{"compound": "Bi2SnS5", "space_group": "P21/m", "method": "r²SCAN", "density [g/cm³]": 5.59, "energy above competing phases [meV/atom]": 20, "cohesive energy [eV/atom]": 3.26}
{"compound": "NiAs-type CrTe", "space_group": "P63/mmc", "method": "r²SCAN", "density [g/cm³]": 6.28, "energy above competing phases [meV/atom]": 30, "cohesive energy [eV/atom]": 3.25, "states at Fermi level [per eV per atom]": 0.38}
{"compound": "MnPt2AsF3", "space_group": "P-1, #2", "method": "r2SCAN+rVV10", "density [g/cm³]": 8.51, "energy above competing phases [meV/atom]": 74, "cohesive energy [eV/atom]": 4.76, "states at Fermi level [per eV per atom]": 0.29}
{"compound": "Mn18Be8AlSi27", "space_group": "P4mm", "method": "r²SCAN", "density [g/cm³]": 5.33, "energy above competing phases [meV/atom]": 15, "cohesive energy [eV/atom]": 4.30, "states at Fermi level [per eV per atom]": 0.21}
{"compound": "SrAgAl", "space_group": "C2/m, #12", "method": "r²SCAN", "density [g/cm³]": 4.84, "energy above competing phases [meV/atom]": 10, "cohesive energy [eV/atom]": 3.04, "states at Fermi level [per eV per atom]": 0.53}
{"compound": "BaY2TiO6", "space_group": "Pnma, #62", "method": "r²SCAN", "density [g/cm³]": 5.11, "energy above competing phases [meV/atom]": 81, "cohesive energy [eV/atom]": 6.76}
{"compound": "CsMo2Br6Cl", "space_group": "I41/amd, #141", "method": "r2SCAN+U", "density [g/cm³]": 4.46, "energy above competing phases [meV/atom]": 67}
{"compound": "ScTe2", "space_group": "P-3m1, #164", "method": "r2SCAN+rVV10", "density [g/cm³]": 5.50, "cohesive energy [eV/atom]": 4.12, "states at Fermi level [per eV per atom]": 0.599}
{"compound": "Sr2FeAuS4", "space_group": "Pmc21, #26", "method": "r²SCAN", "density [g/cm³]": 4.48, "energy above competing phases [meV/atom]": 49, "cohesive energy [eV/atom]": 4.32}
{"compound": "SrSi8", "space_group": "P-3m1", "method": "r²SCAN", "density [g/cm³]": 2.69, "energy above competing phases [meV/atom]": 36, "cohesive energy [eV/atom]": 4.46, "states at Fermi level [per eV per atom]": 0.02}
{"compound": "SrZr2NbN5", "space_group": "Cmc21, #36", "method": "r²SCAN", "density [g/cm³]": 6.06, "energy above competing phases [meV/atom]": -29, "cohesive energy [eV/atom]": 6.40}
{"compound": "LaYMgO4", "space_group": "P21/c, #14", "method": "r2SCAN+rVV10", "density [g/cm³]": 5.63, "energy above competing phases [meV/atom]": 56, "cohesive energy [eV/atom]": 6.66}
{"compound": "Li2AgSiO4", "space_group": "I-42m, #121", "method": "r²SCAN", "density [g/cm³]": 4.11, "energy above competing phases [meV/atom]": 70, "cohesive energy [eV/atom]": 4.78}
{"compound": "LaMoO3", "space_group": "R-3c, #167", "method": "r2SCAN+U", "density [g/cm³]": 7.01, "energy above competing phases [meV/atom]": 27}
{"compound": "SrMgFe2", "space_group": "Cmcm, #63", "method": "r²SCAN", "density [g/cm³]": 3.80, "energy above competing phases [meV/atom]": 229, "cohesive energy [eV/atom]": 3.02, "states at Fermi level [per eV per atom]": 0.70}
{"compound": "Ag2NbO3", "space_group": "P-3, #147", "method": "r²SCAN", "density [g/cm³]": 6.85, "energy above competing phases [meV/atom]": 45, "cohesive energy [eV/atom]": 5.15, "states at Fermi level [per eV per atom]": 0.04}